crystal  symmetry  method  enthalpy of formation [eV atom⁻¹]
InB₂P₂Sb  P3m1, trigonal  DFT (PBEsol)  0.2